Simulation summary

amorphous indium gallium zinc oxide with an atomic ratio of In:Ga:Zn = 3:1:2, O atom (bonded to 1 In and 2 Ga; 2.75 Å from the defect) at an O vacancy holding one H (charge +1; as H on metal; the missing O was bonded to 4 In; nearest metals In at 2.1 Å, In at 2.3 Å, In at 2.3 Å, In at 2.5 Å and Ga at 3.5 Å) by LAK on r2SCAN geometries (remark: such values missed their lab check; a learned potential made the glass) → oxygen-17 quadrupolar coupling C_Q 5.18 MHz
amorphous In-Zn oxide (In:Zn = 1:3), O atom (bonded to 3 In and 1 Zn; to 3 In and 2 Zn without the defect; 2.68 Å from the defect) at an O vacancy holding two H (charge 0; as two H on metals; the missing O was bonded to 3 In and 1 Zn; nearest metals In at 2.1 Å, Zn at 2.1 Å, In at 2.2 Å, In at 2.6 Å and Zn at 2.9 Å) by HSE06 on r2SCAN geometries (remark: such values missed their lab check; a learned potential made the glass) → oxygen-17 quadrupolar coupling C_Q 5.43 MHz
amorphous indium gallium zinc oxide with an atomic ratio of In:Ga:Zn = 2:1:2, O atom (bonded to 3 In and 1 Zn; 3.33 Å from the defect) at an O vacancy (charge 0; the missing O was bonded to 1 In, 1 Ga and 2 Zn; nearest metals Zn at 1.5 Å, Ga at 1.7 Å, In at 1.9 Å, Zn at 2.6 Å and Zn at 3.6 Å) by HSE06 on r2SCAN geometries (remark: such values missed their lab check; a learned potential made the glass) → oxygen-17 quadrupolar coupling C_Q -1.21 MHz
non-crystalline In-Zn oxide of metal composition In:Zn = 5:1, O atom (bonded to 4 In; 2.62 Å from the defect) at interstitial H (charge +1; as a hydroxyl; nearest metals In at 2.4 Å, In at 2.5 Å, In at 2.6 Å, In at 2.8 Å and In at 3.3 Å) by DFT (r2SCAN) (remark: such values missed their lab check; a learned potential made the glass) → oxygen-17 quadrupolar coupling C_Q 1.63 MHz, asymmetry parameter of the nuclear quadrupole interaction 0.72
amorphous InGaZnO4 generated with a cooling rate of 3 K/ps, O atom (bonded to 2 Ga and 2 Zn at 1.87 to 2.11 Å), undefected host, quenched structure no. 1 by r2SCAN with semicore states (remark: such values missed their lab check; a learned potential made the glass) → oxygen-17 quadrupolar coupling C_Q 4.87 MHz
amorphous indium gallium zinc oxide with an atomic ratio of In:Ga:Zn = 1:2:1, O atom (bonded to 2 In and 2 Ga; 2.74 Å from the defect) at an O vacancy holding two H (charge 0; as two H on metals; the missing O was bonded to 3 In; nearest metals In at 2.1 Å, In at 2.1 Å, In at 2.1 Å, Ga at 3.2 Å and Zn at 3.7 Å) by LAK on r2SCAN geometries (remark: such values missed their lab check; a learned potential made the glass) → oxygen-17 quadrupolar coupling C_Q -2.13 MHz
amorphous Ga-Zn oxide (Ga:Zn = 1:2), O atom (bonded to 1 Ga and 2 Zn; to 1 Ga and 3 Zn without the defect; 2.96 Å from the defect) at an O vacancy holding one H (charge +1; as H on metal; the missing O was bonded to 4 Zn; nearest metals Zn at 1.8 Å, Zn at 2.0 Å, Zn at 2.5 Å, Zn at 3.0 Å and Ga at 3.0 Å) by DFT (r2SCAN) (remark: such values missed their lab check; a learned potential made the glass) → oxygen-17 quadrupolar coupling C_Q 4.02 MHz, asymmetry parameter of the nuclear quadrupole interaction 0.83
non-crystalline Ga-Zn oxide of metal composition Ga:Zn = 1:1, O atom (bonded to 3 Zn at 1.84 to 1.91 Å), undefected host, quenched structure no. 2 by HSE06 on r2SCAN geometries (remark: such values missed their lab check; a learned potential made the glass) → oxygen-17 quadrupolar coupling C_Q 5.09 MHz
amorphous indium gallium zinc oxide with an atomic ratio of In:Ga:Zn = 10:1:1, O atom (bonded to 4 In; 3.72 Å from the defect) at interstitial H (charge -1; as H on metal; nearest metals In at 1.9 Å, In at 2.0 Å, Ga at 2.8 Å, Ga at 3.0 Å and In at 3.1 Å) by HSE06 on r2SCAN geometries (remark: such values missed their lab check; a learned potential made the glass; usually not the lowest form at this charge) → oxygen-17 quadrupolar coupling C_Q -3.19 MHz
amorphous indium gallium zinc oxide with an atomic ratio of In:Ga:Zn = 2:1:1, O atom (bonded to 2 In and 2 Zn; 2.86 Å from the defect) at an O vacancy holding one H (charge -1; as H on metal; the missing O was bonded to 1 In, 1 Ga and 2 Zn; nearest metals In at 1.8 Å, Zn at 2.0 Å, Zn at 2.3 Å, Ga at 2.7 Å and Ga at 3.5 Å) by DFT (r2SCAN) (remark: such values missed their lab check; a learned potential made the glass; it may ionize in a larger cell; metals trap two of the electrons, and in HSE06 such forms are almost never as stable as charge +1) → oxygen-17 quadrupolar coupling C_Q 2.33 MHz, asymmetry parameter of the nuclear quadrupole interaction 0.67
Ga2O3 in the amorphous phase, O atom (bonded to 3 Ga at 1.86 to 1.94 Å) (the 3rd highest in coupling of 3 such), undefected host, quenched structure no. 2 by LAK on r2SCAN geometries (remark: such values missed their lab check; a learned potential made the glass) → oxygen-17 quadrupolar coupling C_Q 5.35 MHz
amorphous indium gallium zinc oxide with an atomic ratio of In:Ga:Zn = 1:4:1, O atom (bonded to 3 Ga at 1.86 to 1.99 Å), undefected host, quenched structure no. 1 by DFT (r2SCAN) (remark: such values missed their lab check; a learned potential made the glass) → oxygen-17 quadrupolar coupling C_Q 6.30 MHz, asymmetry parameter of the nuclear quadrupole interaction 0.25